* V4In2CN (P-3m1): DFT (r2SCAN) lattice constant a 3.007 angstrom, c-axis lattice parameter 13.41 angstrom
* CuH3NCl (I2_13), neutral Cl vacancy, 48-atom supercell, referenced to the pure elements: MACE-MPA-0 (machine-learned potential) formation energy E_f 3.0 eV
* Mg2CdZn2O5 (I-4m2), Au substituting for Mg, 1 in 10: BEEF-vdW (remark: doubtful: it includes the strain energy of another functional's geometry) substitution energy E_sub 6.7 eV
* KRb2TeH (P4/mmm), Te-site Bi, 1-in-8 replacement: MS0 cell spin magnetic moment 1 μ_B
* Cd5SSeTe3 (Cm): Stillinger-Weber (force field) (remark: without LO-TO splitting) highest-frequency Γ mode without LO–TO splitting 343 1/cm
* Ti2CeO6 (P-31m), (11-20) surface, film thickness 5.1 Å: DFT (PBEsol) ionization energy 6.9 eV
* Cu3Al2InSe6 (C2): optB88-vdW CBM effective mass 0.15 m₀
* D019 trititanium aluminide, neutral Al vacancy, 24-site supercell, μ_Al at the Al-rich limit: DFT (PBEsol) formation energy E_f 3.9 eV
* NiTiHf2 (P4/mmm), (110) surface, film thickness 11.0 Å: DFT (LDA) calculated Eg 0.0 eV
* CoIr4 (I4/m): DFT (r2SCAN) (remark: doubtful: two programs disagree under PBEsol) total magnetic moment per atom 0.5 μB/atom
* Bi2ZnPd9 (P4/mmm), neutral Zn antisite on the Pd site (site 4 of 4), 24-atom supercell, referenced to the pure elements: hybrid DFT (HSE06) (remark: doubtful: it includes the strain energy of another functional's geometry) formation energy E_f -0.3 eV
* AlNb2Zr (P4/mmm), neutral Zr vacancy, supercell of 32 atoms: PBEsol+DMFT largest lasting magnetic moment of any d shell in the paramagnetic regime 0.155 μ_B, maximum equal-time d-shell moment 1.753 μ_B
* Ni2RhFe (P4/mmm), neutral Rh vacancy, supercell of 32 atoms: r²SCAN+rVV10 average DOS within approximately ±0.4 eV of the Fermi level 0.673 states/eV per atom, spin polarization around the Fermi energy -40.79 %, cell spin magnetic moment 42.73 μ_B, max. atomic spin moment ms 3.301 μ_B
* tantalum diselenide (C2/m): rVV10 E_form -0.7 eV per atom
* GaIn7Se5S3, nanosheet: DFT (r2SCAN) lattice constant a 3.942 angstrom, length of lattice vector b 13.66 angstrom, vertical height h between the lowest and highest atoms 5.456 angstrom
* NiPd2Te6 (P-31m), (10-10) surface, film thickness 17.9 Å: hybrid DFT (HSE06) calculated Eg 0.0 eV
* CuAgK2F6 (I4/mmm), neutral K vacancy, 30-atom supercell, referenced to the pure elements: DFT (LDA) (remark: doubtful: it includes the strain energy of another functional's geometry) formation energy E_f 5.7 eV
* La4GeAs2 (I-42d), Ge-site Cu, 1-in-4 replacement: DFT (PBEsol) average DOS within approximately ±0.4 eV of the Fermi level 0.825 states/eV per atom
* CdAg4Ge2S7 (Cc): DFT (PBEsol) E_form -0.3 eV per atom
* Y6PSe3S2 (C2/m), (010) surface, film thickness 17.7 Å: PET-OMat-S (machine-learned potential) specific surface energy 0.8 J/m2
* Sc4FeTe (C2/c): hybrid DFT (HSE06) (remark: doubtful: it includes the strain energy of another functional's geometry) E_form -0.3 eV per atom
* GaAl2Co3Mn3Ta3 (Imm2): DFT (r2SCAN) calculated density 10.89 g/cm^3, mean nearest-neighbour distance 2.547 angstrom, lattice constant a 4.169 angstrom, length of lattice vector b 12.51 angstrom, c-axis lattice parameter 5.897 angstrom, mean bond length at the Ga site for 8-fold coordination 2.562 angstrom
* CrSr2N3 (P-1), (001) surface, film thickness 18.1 Å: DFT (PBEsol) electron affinity 2.6 eV
* OsRuSrO6 (P312), O-site S, 16.7% S substitution: r²SCANh (remark: doubtful: a missing or small moment may come from starting with too little spin, or none) calculated energy gap between occupied and unoccupied states 0.182 eV, max. atomic spin moment ms 0.004 μ_B